DFT results

Formula; Case; Method; Remark; ΔG of adsorption at 200 °C and a pressure of 10 Pa, harmonic adsorbate model [eV]; ΔG of adsorption at 300 °C and a pressure of 10 Pa, harmonic adsorbate model [eV]; ΔG of adsorption at 400 °C and a pressure of 10 Pa, harmonic adsorbate model [eV]
Ru(cymene)(chd) adsorbed on Ru(10-11); chd: 1,3-cyclohexadiene, cymene: p-cymene; rev-vdW-DF2; this method missed its lab check on binding energies; -0.62; -0.32; -0.02
PF₃ on Ir(111); -; optB88-vdW//rev-vdW-DF2; the same calculation in rev-vdW-DF2 missed its lab check on binding energies; -0.65; -0.40; -0.15
MoOBr₄ on Mo(110); -; RPBE//rev-vdW-DF2; "the same calculation in rev-vdW-DF2 missed its lab check on binding energies; some starts fell apart, so it may be short-lived"; -2.89; -2.61; -2.33
cyclo[CH₂CH₂CH₂CH₂CH₂CH₂] adsorbed on Si-terminated C54-TiSi₂(111); -; optB88-vdW//rev-vdW-DF2; the same calculation in rev-vdW-DF2 missed its lab check on binding energies; 0.56; 0.78; 0.99
Al(Me-amd)(CH₃)₂ on the Al/Co-terminated CoAl(110) surface; Me-amd: N,N'-dimethylacetamidinate; rev-vdW-DF2; "this method missed its lab check on binding energies; a bond is so stretched that an adsorbate may be little more than its pieces"; -0.41; -0.08; 0.25
Al(dmap)I2 adsorbed on Al-terminated θ-CuAl2(001); dmap: 1-dimethylamino-2-propoxide; r²SCAN+rVV10//rev-vdW-DF2; "the same calculation in rev-vdW-DF2 missed its lab check on binding energies; some starts fell apart, so it may be short-lived"; -0.72; -0.43; -0.14
CH₃ adsorbed on Ni-terminated δ-Ni₂Si(100) (axes b < a < c); -; r²SCAN+rVV10//rev-vdW-DF2; the same calculation in rev-vdW-DF2 missed its lab check on binding energies; -0.88; -0.64; -0.39
CpH on W(110); -; RPBE//rev-vdW-DF2; the same calculation in rev-vdW-DF2 missed its lab check on binding energies; 0.09; 0.37; 0.65